Computed values

La3Pt7Ag2 (R-3m); r²SCAN; volume: 19.7 Å³/atom
Lu2Fe2O7 (Fd-3m); r2SCAN+U; volume: 11.1 Å³/atom
Ra2LuBiO6 (Fm-3m); r²SCAN; volume: 16.0 Å³/atom
YMgFe2O6 (P1); r2SCAN+U; volume: 10.6 Å³/atom
SrY2Te4 (Pnma); r2SCAN+rVV10; volume: 34.1 Å³/atom
Co3AsO8 (C2/m); r2SCAN+U; volume: 10.3 Å³/atom
silicon(II) sulfide (Cmc21); r2SCAN+rVV10; volume: 22.1 Å³/atom
HfTcSn (I4/mmm); r²SCAN; volume: 20.6 Å³/atom
La3Ag2In4 (C2/m); r²SCAN; volume: 27.2 Å³/atom
Ti3Ru4Zn (R-3m); r²SCAN; volume: 14.1 Å³/atom
ScTaFeCo (F-43m); r²SCAN; volume: 14.6 Å³/atom
Hf2AlB6 (P6/mmm); r²SCAN; volume: 9.4 Å³/atom
C7H6AgClO3 (C2/c); r2SCAN+rVV10; volume: 10.8 Å³/atom
Cr2(PO4)3 (P21/c); r2SCAN+U; volume: 11.7 Å³/atom
Tb5V2O12 (P-1); r2SCAN+U; volume: 12.9 Å³/atom
Rb2CeAcSe4 (P2/m); r2SCAN+rVV10; volume: 34.4 Å³/atom
CsYIn2Cl6 (R3); r2SCAN+rVV10; volume: 32.9 Å³/atom
Sc2Ni3Cu4 (Fmmm); r²SCAN; volume: 13.1 Å³/atom
Ba2MgGa2P4 (C2/m); r²SCAN; volume: 23.8 Å³/atom
MgZn2Ga7 (Cmmm); r²SCAN; volume: 18.8 Å³/atom
Ti5Co4In (P4/mmm); r²SCAN; volume: 14.5 Å³/atom
NiCu3 (I4/mmm); r²SCAN; volume: 11.1 Å³/atom
MnPtPaO6 (C2/c); r²SCAN; volume: 12.0 Å³/atom
Ca3IrZn3 (C2/m); r²SCAN; volume: 23.4 Å³/atom